{"compound": "BaP2", "space_group": "P21/c", "method": "r²SCAN+rVV10", "electron effective mass m* [m₀]": 0.54}
{"compound": "Rb2Tl3GaBr6", "space_group": "C2/m", "method": "r²SCAN+rVV10", "electron effective mass m* [m₀]": 0.50}
{"compound": "Cr2S3O12", "space_group": "R-3", "method": "r²SCAN+U", "electron effective mass m* [m₀]": 4.40}
{"compound": "MnCu2TlCl8", "space_group": "P-1", "method": "r²SCAN+U+rVV10", "electron effective mass m* [m₀]": 3.40}
{"compound": "Cs2CaMgP2", "space_group": "P-4m2", "method": "r²SCAN+rVV10", "electron effective mass m* [m₀]": 0.43}
{"compound": "RuMgRbCl6", "space_group": "P312", "method": "r²SCAN+rVV10", "electron effective mass m* [m₀]": 30.00}
{"compound": "C10H17N3O5S", "space_group": "P2_1", "method": "r²SCAN+rVV10", "electron effective mass m* [m₀]": 11.00}
{"compound": "MgCaS2", "space_group": "R-3m", "method": "r²SCAN", "electron effective mass m* [m₀]": 0.46}
{"compound": "Pa2H4Te3", "space_group": "C2/m", "method": "r²SCAN", "electron effective mass m* [m₀]": 7.60}
{"compound": "Sm2PrTl3Se6", "space_group": "C2/m", "method": "r²SCAN+rVV10", "electron effective mass m* [m₀]": 0.72}
{"compound": "Na2K3CsSb2", "space_group": "P3m1", "method": "r²SCAN+rVV10", "electron effective mass m* [m₀]": 0.18}
{"compound": "HgPbS2", "space_group": "R-3m", "method": "r²SCAN+rVV10", "electron effective mass m* [m₀]": 0.43}
{"compound": "Au2PbS4", "space_group": "I4_1/a", "method": "r²SCAN", "electron effective mass m* [m₀]": 0.93}
{"compound": "ZnGdFrS3", "space_group": "Cmcm", "method": "r²SCAN+rVV10", "electron effective mass m* [m₀]": 1.60}
{"compound": "CuAgSr2Se2F2", "space_group": "P-4m2", "method": "r²SCAN", "electron effective mass m* [m₀]": 0.31}
{"compound": "PbRbPS4", "space_group": "P2_12_12_1", "method": "r²SCAN+rVV10", "electron effective mass m* [m₀]": 0.84}
{"compound": "NbO2F", "space_group": "Ima2", "method": "r²SCAN", "electron effective mass m* [m₀]": 0.79}
{"compound": "Ag2CuPt2O6", "space_group": "C2/m", "method": "r²SCAN", "electron effective mass m* [m₀]": 1.60}
{"compound": "K2FrAs", "space_group": "Fm-3m", "method": "r²SCAN+rVV10", "electron effective mass m* [m₀]": 0.15}
{"compound": "PuSr2Br6", "space_group": "C2/m", "method": "r²SCAN+rVV10", "electron effective mass m* [m₀]": 0.50}
{"compound": "MnTl2F4", "space_group": "I4/mmm", "method": "r²SCAN+U", "electron effective mass m* [m₀]": 0.58}
{"compound": "RuNaF6", "space_group": "R-3", "method": "r²SCAN", "electron effective mass m* [m₀]": 47.00}
{"compound": "C10H10Br2HgN6O2", "space_group": "P-1", "method": "r²SCAN+rVV10", "electron effective mass m* [m₀]": 8.70}
{"compound": "Ruddlesden-Popper ZrBa2O4", "space_group": "I4/mmm", "method": "r²SCAN", "electron effective mass m* [m₀]": 0.57}